Simulation summary

HfZr$_2$Ru$_3$Co$_3$Al$_3$ (space group Imm2); GGA-PBEsol; v$_L$ (polycrystal) 6.092 km/s; polycrystalline transverse sound velocity 3.356 km/s; elastic Debye temperature θ$_D$ 459.6 K
ordered Ba$_{0.75}$Sr$_{0.25}$Po (space group Pm$\bar{3}$m); GGA-PBEsol; v$_L$ (polycrystal) 2.824 km/s; polycrystalline transverse sound velocity 1.598 km/s; elastic Debye temperature θ$_D$ 151.0 K
NbNiCuAl (space group I$\bar{4}$m2); MACE-MPA-0 (machine-learned potential); v$_L$ (polycrystal) 5.825 km/s; polycrystalline transverse sound velocity 2.735 km/s; elastic Debye temperature θ$_D$ 382.3 K
frankdicksonite (barium fluoride); GGA-PBEsol; v$_L$ (polycrystal) 4.373 km/s; polycrystalline transverse sound velocity 2.266 km/s; elastic Debye temperature θ$_D$ 281.8 K [experiment: longitudinal speed of sound = 4.35 km/s (fluorite, polycrystal), transverse speed of sound = 2.284 km/s (fluorite, 298 K, Hill average, pulse superposition), Debye temperature = 280.8 K (fluorite, 298 K, from elastic constants, from room-temperature elastic constants, Hill average, ultrasonic pulse)]
TaMoRhCo (space group Fmmm); r²SCAN; v$_L$ (polycrystal) 5.360 km/s; polycrystalline transverse sound velocity 2.490 km/s; elastic Debye temperature θ$_D$ 344.9 K
KNaLi4Ag2I8 (space group Cm); HSE; v$_L$ (polycrystal) 2.297 km/s; polycrystalline transverse sound velocity 0.954 km/s; elastic Debye temperature θ$_D$ 95.65 K
In$_2$Al$_3$P$_2$As$_3$ (space group C2); GGA-PBEsol; v$_L$ (polycrystal) 5.328 km/s; polycrystalline transverse sound velocity 2.940 km/s; elastic Debye temperature θ$_D$ 339.7 K
Ba$_3$Sr$_5$Ca$_2$Zn$_2$ (space group Imm2); GGA-PBEsol; v$_L$ (polycrystal) 2.875 km/s; polycrystalline transverse sound velocity 1.687 km/s; elastic Debye temperature θ$_D$ 158.6 K
V8CrW3 (space group C2/m); GGA-PBEsol; v$_L$ (polycrystal) 5.611 km/s; polycrystalline transverse sound velocity 2.598 km/s; elastic Debye temperature θ$_D$ 365.8 K
Mg$_4$Sc$_6$HfZr (space group I4/mmm); GGA-PBEsol; v$_L$ (polycrystal) 5.138 km/s; polycrystalline transverse sound velocity 2.956 km/s; elastic Debye temperature θ$_D$ 344.8 K
LuAlF$_6$ (space group Fm$\bar{3}$m); GGA-PBEsol; v$_L$ (polycrystal) 6.192 km/s; polycrystalline transverse sound velocity 3.238 km/s; elastic Debye temperature θ$_D$ 434.0 K
MgIrRhAl (space group F$\bar{4}$3m); PET-OMat-S (machine-learned potential); v$_L$ (polycrystal) 5.415 km/s; polycrystalline transverse sound velocity 3.059 km/s; elastic Debye temperature θ$_D$ 418.2 K
Fe$_6$Pt$_5$Ni (space group Immm); GGA-PBEsol; v$_L$ (polycrystal) 5.055 km/s; polycrystalline transverse sound velocity 2.706 km/s; elastic Debye temperature θ$_D$ 382.6 K
AlGa$_5$N$_5$P (space group P1); PET-OMat-S+D3(BJ) (machine-learned potential); v$_L$ (polycrystal) 7.182 km/s; polycrystalline transverse sound velocity 4.150 km/s; elastic Debye temperature θ$_D$ 589.4 K
Al$_3$GaP$_2$Sb$_2$ (space group Pm); GGA-PBEsol; v$_L$ (polycrystal) 5.333 km/s; polycrystalline transverse sound velocity 2.961 km/s; elastic Debye temperature θ$_D$ 338.7 K
body-centered cubic niobium; PET-OMAD-S (machine-learned potential); v$_L$ (polycrystal) 4.486 km/s; polycrystalline transverse sound velocity 1.589 km/s; elastic Debye temperature θ$_D$ 206.8 K [experiment: longitudinal speed of sound = 5068 m/s (293 K), transverse speed of sound = 2.1 km/s (polycrystal, 293 K), Debye temperature = 281 K (bulk value)]
In$_2$Ga$_3$P$_4$As (space group Cm); GGA-PBEsol; v$_L$ (polycrystal) 5.231 km/s; polycrystalline transverse sound velocity 2.960 km/s; elastic Debye temperature θ$_D$ 346.7 K
In4Al5Ga3P6As6 (space group P1); PET-OMAD-S+D3(BJ) (machine-learned potential); v$_L$ (polycrystal) 5.158 km/s; polycrystalline transverse sound velocity 2.753 km/s; elastic Debye temperature θ$_D$ 324.3 K
Rh$_4$Co (space group C2/m); GGA-PBEsol; v$_L$ (polycrystal) 6.415 km/s; polycrystalline transverse sound velocity 3.678 km/s; elastic Debye temperature θ$_D$ 517.3 K
Mn$_5$BeTe$_6$ (space group Cm); GGA-PBEsol (remark: not the ground state); v$_L$ (polycrystal) 3.251 km/s; polycrystalline transverse sound velocity 1.547 km/s; elastic Debye temperature θ$_D$ 168.9 K
Y$_2$Ni$_8$InSnAl$_4$ (space group C2/m); r²SCAN; v$_L$ (polycrystal) 4.726 km/s; polycrystalline transverse sound velocity 2.537 km/s; elastic Debye temperature θ$_D$ 337.9 K
TiRu$_2$Si (space group Fm$\bar{3}$m); vdW-DF2; v$_L$ (polycrystal) 6.549 km/s; polycrystalline transverse sound velocity 3.632 km/s; elastic Debye temperature θ$_D$ 496.1 K
W$_2$Ir$_3$RhAl$_2$ (space group I4mm); HSE; v$_L$ (polycrystal) 5.778 km/s; polycrystalline transverse sound velocity 3.347 km/s; elastic Debye temperature θ$_D$ 459.7 K
Ga$_2$Al$_{10}$AsP$_7$Sb$_4$ (space group Cm); PET-MAD-S 1.6 (machine-learned potential); v$_L$ (polycrystal) 5.784 km/s; polycrystalline transverse sound velocity 3.267 km/s; elastic Debye temperature θ$_D$ 377.9 K
CoC (space group Fm-3m); PET-OMat-S (machine-learned potential); v$_L$ (polycrystal) 7.547 km/s; polycrystalline transverse sound velocity 3.082 km/s; elastic Debye temperature θ$_D$ 518.9 K
ZrRhCuIn (space group F$\bar{4}$3m); PET-OMAD-S (machine-learned potential); v$_L$ (polycrystal) 4.605 km/s; polycrystalline transverse sound velocity 2.019 km/s; elastic Debye temperature θ$_D$ 267.2 K
Ga4PBi2Sb (space group P-42m); GGA-PBEsol; v$_L$ (polycrystal) 3.692 km/s; polycrystalline transverse sound velocity 2.047 km/s; elastic Debye temperature θ$_D$ 224.6 K
IrCoGe$_2$ (space group Fm$\bar{3}$m); PET-OMat-S (machine-learned potential); v$_L$ (polycrystal) 3.984 km/s; polycrystalline transverse sound velocity 1.300 km/s; elastic Debye temperature θ$_D$ 182.4 K
HfTi$_3$Ta$_4$Cr$_4$ (space group P2/m); GGA-PBEsol; v$_L$ (polycrystal) 4.922 km/s; polycrystalline transverse sound velocity 2.353 km/s; elastic Debye temperature θ$_D$ 317.2 K
Rb4NiO4 (space group C2/m); GGA-PBEsol; v$_L$ (polycrystal) 3.352 km/s; polycrystalline transverse sound velocity 1.849 km/s; elastic Debye temperature θ$_D$ 227.8 K
Ti4Pd2Si3Ge (space group Amm2); GGA-PBEsol; v$_L$ (polycrystal) 6.837 km/s; polycrystalline transverse sound velocity 3.937 km/s; elastic Debye temperature θ$_D$ 531.3 K
HfZr$_2$AlN (space group Cmcm); GGA-PBEsol; v$_L$ (polycrystal) 5.910 km/s; polycrystalline transverse sound velocity 3.470 km/s; elastic Debye temperature θ$_D$ 446.6 K